Simulation summary

CaNi6Zn6 [Immm] | DFT-r2SCAN (remark: metallic, and in good metals electrons carry most of the heat) | bulk over shear modulus: 2.40 | longitudinal sound speed: 5.18 km/s | transverse sound speed: 2.68 km/s | mean sound speed: 3.00 km/s | Debye temperature: 378 K | minimum lattice thermal conductivity: 1.1 W/(m K)
Zr4BiAs2P [#187] | DFT-r2SCAN (remark: metallic, and in good metals electrons carry most of the heat) | bulk over shear modulus: 1.77 | longitudinal sound speed: 5.33 km/s | transverse sound speed: 3.02 km/s | mean sound speed: 3.36 km/s | Debye temperature: 361 K | minimum lattice thermal conductivity: 0.82 W/(m K)
CrTi5(PO4)6 [#1] | r²SCAN+U | bulk over shear modulus: 2.98 | longitudinal sound speed: 8.18 km/s | transverse sound speed: 3.94 km/s | mean sound speed: 4.43 km/s | Debye temperature: 573 K | minimum lattice thermal conductivity: 1.7 W/(m K)
Fe2GeS4 [Pnma] | DFT-r2SCAN | bulk over shear modulus: 2.23 | longitudinal sound speed: 5.19 km/s | transverse sound speed: 2.75 km/s | mean sound speed: 3.08 km/s | Debye temperature: 345 K | minimum lattice thermal conductivity: 0.84 W/(m K)
YGa2Ge [#123] | DFT-r2SCAN (remark: metallic, and in good metals electrons carry most of the heat) | bulk over shear modulus: 2.29 | longitudinal sound speed: 4.32 km/s | transverse sound speed: 2.27 km/s | mean sound speed: 2.54 km/s | Debye temperature: 281 K | minimum lattice thermal conductivity: 0.68 W/(m K)
PdPt2B2 [#9] | DFT-r2SCAN (remark: metallic, and in good metals electrons carry most of the heat) | bulk over shear modulus: 3.11 | longitudinal sound speed: 4.84 km/s | transverse sound speed: 2.30 km/s | mean sound speed: 2.58 km/s | Debye temperature: 334 K | minimum lattice thermal conductivity: 0.99 W/(m K)
V3Ir5 [#38] | DFT-r2SCAN (remark: metallic, and in good metals electrons carry most of the heat) | bulk over shear modulus: 1.85 | longitudinal sound speed: 5.65 km/s | transverse sound speed: 3.17 km/s | mean sound speed: 3.53 km/s | Debye temperature: 438 K | minimum lattice thermal conductivity: 1.2 W/(m K)
CaLaCuGe3 [#69] | DFT-r2SCAN (remark: metallic, and in good metals electrons carry most of the heat) | bulk over shear modulus: 1.51 | longitudinal sound speed: 4.89 km/s | transverse sound speed: 2.90 km/s | mean sound speed: 3.21 km/s | Debye temperature: 341 K | minimum lattice thermal conductivity: 0.76 W/(m K)
Zr2CoB6 [#55] | DFT-r2SCAN (remark: metallic, and in good metals electrons carry most of the heat) | bulk over shear modulus: 1.18 | longitudinal sound speed: 9.11 km/s | transverse sound speed: 5.74 km/s | mean sound speed: 6.32 km/s | Debye temperature: 894 K | minimum lattice thermal conductivity: 2.6 W/(m K)
LaNiSn [Pnma] | DFT-r2SCAN (remark: metallic, and in good metals electrons carry most of the heat) | bulk over shear modulus: 2.15 | longitudinal sound speed: 3.81 km/s | transverse sound speed: 2.04 km/s | mean sound speed: 2.28 km/s | Debye temperature: 241 K | minimum lattice thermal conductivity: 0.55 W/(m K)
Aurivillius-phase SrBi2Ta2O9 [#36] | DFT-r2SCAN | bulk over shear modulus: 1.26 | longitudinal sound speed: 4.54 km/s | transverse sound speed: 2.82 km/s | mean sound speed: 3.11 km/s | Debye temperature: 385 K | minimum lattice thermal conductivity: 0.98 W/(m K)
Sc2RhIrGa4 [Amm2] | DFT-r2SCAN (remark: metallic, and in good metals electrons carry most of the heat) | bulk over shear modulus: 3.55 | longitudinal sound speed: 4.60 km/s | transverse sound speed: 2.08 km/s | mean sound speed: 2.35 km/s | Debye temperature: 274 K | minimum lattice thermal conductivity: 0.75 W/(m K)